r2SCAN+U predicts that RhVF6 in R-3 has an E_form of -2.50 eV/atom.
PBE0 gives calcite-type barium carbonate a calculated energy band gap of 6.75 eV.
r2SCAN+U predicts that WFeF6 in P-1 has a net spin moment of 0.25 Bohr magnetons per atom.
a fit to the RPA's screening (on r2SCAN's bands) predicts that RbPbBr3 (rubidium lead bromide) in Pnma has an inverse range of the dielectric screening of 1.15 Å⁻¹.
DFT (r2SCAN) gives NiCaSi in P4/nmm a net spin moment of 0.00 Bohr magnetons per atom.
r2SCAN+rVV10 fit to orders, Monte Carlo predicts that RuRbBrF5 in P2_1/m (transition: Néel) has a Néel point from a spin-model fit to magnetic orders of 38 K.
hybrid DFT (HSE06) gives GdBi2O4Br in P4/mmm a maximum on-site magnetic moment of 6.90 Bohr magnetons, a μ0M of 0.00 T and an energy by which FM order is favored over the best competing order of 0.0 meV per magnetic atom.
PBEsol+DMFT at 600 K with a fixed double counting, paramagnetic predicts that MnWSi in Cmcm (double counting: fixed, kelvin: 600) has an energy gap from paramagnetic DMFT of 0.0 eV, a mass renormalisation factor within DMFT of 1.8, a coefficient of the T-linear electronic heat capacity per formula unit in DMFT of 14.8 mJ/(mol K²), a largest long-time local moment (z component, paramagnetic DMFT) of 0.9 Bohr magnetons and a maximum instantaneous local moment along a single axis (DMFT) of 2.09 Bohr magnetons.
DFT (r2SCAN) predicts that Hf4Lu2O11 in Cm has a r2SCAN high-frequency relative permittivity of 4.40.
DFT (r2SCAN) predicts that SnNaKSi in C2/c has a net spin moment of 0.00 Bohr magnetons per atom.
DFT (r2SCAN) gives Mn3MoO6 in R3 a calculated direct band gap of 0.89 eV.
DFT (r2SCAN) predicts that MgBeTe2 in Pna21 has a net spin moment of 0.00 Bohr magnetons per atom.